Simulation summary

Task: estimate the HSEsol result for neutral C in an interstitial position (C(i)) in Pd12W (No. 204) (26-atom supercell).
Answer: D(E) averaged from about 0.4 eV below to about 0.4 eV above EF 0.529 states/eV per atom

Task: estimate the r2SCAN+SOC result for AgInSn2 (No. 123).
Answer: D(E) averaged from about 0.4 eV below to about 0.4 eV above EF 0.391 states/eV per atom